{"compound": "K2CdSnS4", "space_group": "C2, monoclinic", "method": "DFT-HSE06", "average volume per atom [Å³ per atom]": 29.3}
{"compound": "CsGaC2O6", "space_group": "P-1, triclinic", "method": "DFT-r2SCAN", "average volume per atom [Å³ per atom]": 13.7}
{"compound": "LiAlTe2", "space_group": "I-42d", "method": "DFT-PBEsol", "average volume per atom [Å³ per atom]": 29.5}
{"compound": "Mn3Ir3Co3Pb2Si", "space_group": "Imm2, orthorhombic", "method": "DFT-PBEsol", "average volume per atom [Å³ per atom]": 14.0}
{"compound": "Ga5N3SeS2", "space_group": "Pmm2, orthorhombic", "method": "PET-OMAD-S (machine-learned potential)", "average volume per atom [Å³ per atom]": 15.3}
{"compound": "LaIr2O6", "space_group": "P-31m, trigonal", "method": "DFT-PBEsol", "average volume per atom [Å³ per atom]": 13.4}
{"compound": "Pb5STeSe3", "space_group": "Imm2, orthorhombic", "method": "DFT-r2SCAN", "average volume per atom [Å³ per atom]": 30.0}
{"compound": "V9Cu", "space_group": "Cmmm, orthorhombic", "method": "DFT-r2SCAN", "average volume per atom [Å³ per atom]": 13.1}
{"compound": "Sr2IrCuO6", "space_group": "I4/m", "method": "SevenNet-0 (machine-learned potential)", "remark": "not the ground state; doubtful: it relaxed to a cell whose proportions differ from the given one's by over 8%", "average volume per atom [Å³ per atom]": 12.6}
{"compound": "Sc2AsSb", "space_group": "C2/m, monoclinic", "method": "rev-vdW-DF2", "average volume per atom [Å³ per atom]": 22.9}
{"compound": "Zn2Hg2SeTe3", "space_group": "Cm, monoclinic", "method": "Stillinger-Weber (force field)", "average volume per atom [Å³ per atom]": 29.6}
{"compound": "LaYAgZn", "space_group": "F-43m, cubic", "method": "DFT-r2SCAN", "average volume per atom [Å³ per atom]": 25.4}
{"compound": "BaSrBi4S12", "space_group": "C2/m, monoclinic", "method": "DFT-r2SCAN", "average volume per atom [Å³ per atom]": 29.2}
{"compound": "Ta3Mo8", "space_group": "C2/m, monoclinic", "method": "EAM (force field)", "average volume per atom [Å³ per atom]": 16.2}
{"compound": "LaCoC", "space_group": "P21/c", "method": "DFT-r2SCAN", "average volume per atom [Å³ per atom]": 15.6}
{"compound": "Sr2OPo", "space_group": "P4/nmm, tetragonal", "method": "DFT-HSE06", "average volume per atom [Å³ per atom]": 28.2}